First-principles data

Q: What does r2SCAN+rVV10 give for a surface Ru atom (bonded to H and 9 Ru; level with the adsorbate-free surface's top heavy atom) beside reacted SiMe3(OEt) (split into C4H11OSi (on Ru) and CH3 (on Ru)) on bare Ru(0001) surface (coverage 0.99 per nm²) (remark: other products may be lower)?
A: The bond length Ru-H is 2.05 Å, the shortest bond length Ru-Ru is 2.57 Å and the longest bond length Ru-Ru is 2.73 Å.